r²SCAN gives Ti<sub>4</sub>AuC<sub>2</sub>Sb [No. 187] an ε<sub>2</sub> at 3 eV excluding the intraband (Drude) term of 12 and an ε<sub>2</sub> at 5 eV excluding the intraband (Drude) term of 12. r²SCAN gives ZrAl [No. 123] an ε<sub>2</sub> at 0.5 eV excluding the intraband (Drude) term of 28, an ε<sub>2</sub> at 0.75 eV excluding the intraband (Drude) term of 32, an ε<sub>2</sub> at 1 eV excluding the intraband (Drude) term of 20, an ε<sub>2</sub> at 1.25 eV excluding the intraband (Drude) term of 17, an ε<sub>2</sub> at 1.5 eV excluding the intraband (Drude) term of 17 and an ε<sub>2</sub> at 2 eV excluding the intraband (Drude) term of 16. r²SCAN predicts that Zn<sub>2</sub>PbAs<sub>2</sub> [No. 164] has an ε<sub>2</sub> at 3 eV excluding the intraband (Drude) term of 26 and an ε<sub>2</sub> at 5 eV excluding the intraband (Drude) term of 7.5. r²SCAN gives Zr<sub>4</sub>IrCu [No. 65] an ε<sub>2</sub> at 0.5 eV excluding the intraband (Drude) term of 68, an ε<sub>2</sub> at 0.75 eV excluding the intraband (Drude) term of 62, an ε<sub>2</sub> at 1 eV excluding the intraband (Drude) term of 55, an ε<sub>2</sub> at 1.25 eV excluding the intraband (Drude) term of 45, an ε<sub>2</sub> at 1.5 eV excluding the intraband (Drude) term of 32 and an ε<sub>2</sub> at 2 eV excluding the intraband (Drude) term of 27. r²SCAN gives ScRh<sub>2</sub>Sb<sub>2</sub> [No. 59] an ε<sub>2</sub> at 3 eV excluding the intraband (Drude) term of 12 and an ε<sub>2</sub> at 5 eV excluding the intraband (Drude) term of 12. r²SCAN predicts that Ni8IrS8 [Fm-3m] has an ε<sub>2</sub> at 0.5 eV excluding the intraband (Drude) term of 78, an ε<sub>2</sub> at 0.75 eV excluding the intraband (Drude) term of 28, an ε<sub>2</sub> at 1 eV excluding the intraband (Drude) term of 14, an ε<sub>2</sub> at 1.25 eV excluding the intraband (Drude) term of 11, an ε<sub>2</sub> at 1.5 eV excluding the intraband (Drude) term of 17 and an ε<sub>2</sub> at 2 eV excluding the intraband (Drude) term of 22. r²SCAN predicts that Ca6Sn2ON [Fm-3m] has an ε<sub>2</sub> at 3 eV excluding the intraband (Drude) term of 6.8 and an ε<sub>2</sub> at 5 eV excluding the intraband (Drude) term of 6.2. r²SCAN gives Li2Ni12P7 [P-6] an ε<sub>2</sub> at 0.5 eV excluding the intraband (Drude) term of 73, an ε<sub>2</sub> at 0.75 eV excluding the intraband (Drude) term of 52, an ε<sub>2</sub> at 1 eV excluding the intraband (Drude) term of 41, an ε<sub>2</sub> at 1.25 eV excluding the intraband (Drude) term of 27, an ε<sub>2</sub> at 1.5 eV excluding the intraband (Drude) term of 20 and an ε<sub>2</sub> at 2 eV excluding the intraband (Drude) term of 18. r²SCAN gives Sc3P2S [P-3m1] an ε<sub>2</sub> at 3 eV excluding the intraband (Drude) term of 9.7 and an ε<sub>2</sub> at 5 eV excluding the intraband (Drude) term of 8.4. r2SCAN+rVV10 predicts that Li<sub>4</sub>Sr<sub>3</sub>Sb<sub>4</sub> [No. 71] has an ε<sub>2</sub> at 3 eV excluding the intraband (Drude) term of 12 and an ε<sub>2</sub> at 5 eV excluding the intraband (Drude) term of 7.7. r²SCAN predicts that Ca<sub>5</sub>Ag<sub>4</sub>Zn [No. 123] has an ε<sub>2</sub> at 0.5 eV excluding the intraband (Drude) term of 18, an ε<sub>2</sub> at 0.75 eV excluding the intraband (Drude) term of 8.9, an ε<sub>2</sub> at 1 eV excluding the intraband (Drude) term of 5.0, an ε<sub>2</sub> at 1.25 eV excluding the intraband (Drude) term of 4.3, an ε<sub>2</sub> at 1.5 eV excluding the intraband (Drude) term of 5.8 and an ε<sub>2</sub> at 2 eV excluding the intraband (Drude) term of 6.5. r²SCAN predicts that LaCu<sub>2</sub>Au<sub>10</sub> [No. 69] has an ε<sub>2</sub> at 3 eV excluding the intraband (Drude) term of 9.3 and an ε<sub>2</sub> at 5 eV excluding the intraband (Drude) term of 5.3.